When a •N=Si2 center near the Si3N4 interface with polar GaN surfaces (2.4 Å into the amorphous Si3N4 from interface 2, the N face, (000-1), of GaN against Si3N4, total charge 0, reaction: N-H + H′2 → N-H′ + HH′) is calculated with r2SCAN (remark: one path at one site in one model; an end point may not be fully relaxed; not checked against measurements), the final-state energy relative to the isolated neutral passivated site and gas-phase H2 is 0.37 eV.
We ran r2SCAN on a silicon dangling bond backed by two Si and one O near the interface of SiO2 on Si0.75Ge0.25(001) biaxially strained to Si (0.7 Å into the Si0.75Ge0.25 from interface 2, total charge 0, reaction: Si-H + H′2 → Si-H′ + HH′) (remark: one path at one site in one model; the products have a lower arrangement; the same calculation in HSE06 missed its lab check) and found that its final-state energy relative to the isolated neutral passivated site and gas-phase H2 is 0.87 eV.